First-principles data

| Formula | Space group | Case | Theory | Remark | Energy of substitution [eV] |
|---|---|---|---|---|---|
| Al5 Ca1 Rh1 | No. 123 | lanthanum-on-calcium substitution (La_Ca), 1 out of 4 | TM | doubtful: it includes the strain energy of another functional's geometry | -0.69 |
| Al2 Co1 Cu1 Ni1 | No. 156 | lithium-on-copper substitution (Li_Cu), 1 out of 6 | r²SCAN | - | 0.36 |
| Ti4AuZnC2 | P-6m2 | Al substituting for Zn, 1 in 4 | r²SCAN | - | -0.62 |
| Ba6 Ga5 N1 | No. 167 | cadmium-on-gallium substitution (Cd_Ga) (4-fold site), 1 out of 10 | GGA-PBEsol | - | 0.61 |
| Ni1 Sc1 Zn4 | No. 51 | hafnium-on-scandium substitution (Hf_Sc), 1 out of 4 | r2SCAN+rVV10 | - | 0.44 |
| Bi1 Sn4 Te5 | No. 87 | iodine-on-tellurium substitution (I_Te) (next to 1 Bi and 5 Sn), 1 out of 15 | HSE | - | 0.50 |
| Al1 Nb1 O6 Sr2 | No. 225 | scandium-on-niobium substitution (Sc_Nb), 1 out of 4 | r²SCAN | - | 3.44 |
| Al1 B2 Fe2 | No. 127 | cadmium-on-aluminum substitution (Cd_Al), 1 out of 6 | HSE | - | 3.31 |
| Mo1 Pd7 | No. 69 | copper-on-palladium substitution (Cu_Pd) (next to 2 Mo and 10 Pd), 1 out of 28 | r2SCAN+SOC | doubtful: it includes the strain energy of another functional's geometry | 0.26 |
| La3 Pt2 Zn4 | No. 12 | nickel-on-platinum substitution (Ni_Pt), 1 out of 6 | MACE-MPA-0 (machine-learned potential) | - | 1.65 |
| Cl6 Ir1 K2 Na1 | No. 87 | sulfur-on-chlorine substitution (S_Cl) (2-fold site), 1 out of 18 | SevenNet-l3i5 (machine-learned potential) | - | 1.78 |
| Al3 Ba1 Mn1 | No. 221 | lanthanum-on-barium substitution (La_Ba), 1 out of 8 | r2SCAN+rVV10+SOC | - | -0.76 |
| chalcopyrite CuInTe₂ | - | thallium-on-indium substitution (Tl_In), 1 out of 10 | HSE | - | 0.80 |
| Ag1 As3 La2 Rh4 | No. 21 | platinum-on-rhodium substitution (Pt_Rh) (site 2 of 3), 1 out of 12 | PET-OMat-S (machine-learned potential) | - | 0.28 |
| Cd1 Pb1 Se2 | No. 160 | phosphorus-on-selenium substitution (P_Se) (3-fold site), 1 out of 14 | SCAN+rVV10 | doubtful: it includes the strain energy of another functional's geometry | 2.29 |
| N5 Nb1 Ta2 V2 | No. 156 | titanium-on-vanadium substitution (Ti_V) (site 1 of 2), 1 out of 8 | MACE-MPA-0 (machine-learned potential) | - | -1.36 |
| Al1 Cu1 Se1 Te1 | No. 9 | antimony-on-tellurium substitution (Sb_Te), 1 out of 8 | r²SCAN | - | 1.39 |
| 15R-SiC | No. 160 | vanadium-on-silicon substitution (site 5 of 5), 1 out of 35 | MACE-MPA-0 (machine-learned potential) | doubtful: the cell isn't fully relaxed | 2.22 |
| Cs1 O4 Os1 Rb1 | No. 82 | calcium-on-rubidium substitution (Ca_Rb), 1 out of 4 | HSE | doubtful: it includes the strain energy of another functional's geometry | -1.48 |
| L12 Ni3Sn | Pm-3m | Zr substituting for Sn, 1 in 8 | PET-OMAD-S (machine-learned potential) | - | -0.86 |
| C4 Nb1 Ta2 Ti1 | No. 99 | molybdenum-on-tantalum substitution (Mo_Ta) (site 1 of 2), 1 out of 8 | r2SCAN+SOC | doubtful: it includes the strain energy of another functional's geometry | 1.54 |
| In1 Nb6 Ta1 | No. 200 | germanium-on-indium substitution (Ge_In), 1 out of 4 | HSE | - | -1.36 |
| Ba1 Zn5 | No. 63 | cadmium-on-zinc substitution (Cd_Zn) (site 2 of 3), 1 out of 20 | r2SCAN+D4 | - | 0.26 |
| Al3 Co2 Pt1 Zr3 | No. 189 | rhodium-on-cobalt substitution (Rh_Co), 1 out of 6 | SevenNet-0 (machine-learned potential) | - | -1.01 |
| In1 Pd3 Sn2 | No. 12 | cadmium-on-indium substitution (Cd_In), 1 out of 6 | OFR2 | doubtful: it includes the strain energy of another functional's geometry | 0.48 |
| ordered CdSe₀.₂Te₀.₈ | No. 119 | bismuth-on-tellurium substitution (Bi_Te) (site 2 of 2), 1 out of 12 | r²SCAN | - | 2.23 |
| Ruddlesden-Popper K₃Ni₂F₇ | - | cesium-on-potassium substitution (Cs_K) (9-fold site), 1 out of 6 | HSE | not the ground state; doubtful: it includes the strain energy of another functional's geometry | 0.47 |
| La2AgCu3As4 | C222 | Zn substituting for As (site 2 of 3), 1 in 12 | r²SCAN | - | 0.37 |
| Ge2 Ru1 V5 | No. 115 | iron-on-ruthenium substitution (Fe_Ru), 1 out of 4 | GGA-PBEsol | - | 0.46 |
| In3Ga3SSe5 | - | Zn substituting for Ga (next to 1 In, 2 S and 1 Se) in a sheet, 1 in 9 | PET-OMat-S (machine-learned potential) | - | 0.22 |
| wurtzite CdTe | P63mc | Co substituting for Cd, 1 in 18 | GGA-PBEsol | - | 1.74 |
| alpha-V₂O₅ | No. 59 | phosphorus-on-oxygen substitution (P_O) (1-fold site), 1 out of 20 | r²SCAN | doubtful | 1.80 |